Calculated properties

We ran r²SCAN on K2 Te8 Ti5 [P2/m, #10] (remark: the magnetic order is undecided) and found that its net spin moment is 0.22 μB per atom.
We ran r2SCAN+rVV10 on O3 W1 [P63, #173] and found that its net spin moment is 0.00 μB per atom.